Simulation summary

- clean (110) facet of Mo, inhibitor layer of iodoethane (bound by EtI → C2H5* + I*), 1.54 nm² cell, 0.7 molecules per nm²: r2SCAN+rVV10 average C-Mo bond length to the surface 2.43 Å, mean q_B of the largest adsorbed fragment of each molecule -0.53 e, Δμ_z of the cell relative to the uninhibited surface, with z along the outward normal and positive meaning positive end outward 0.46 e Å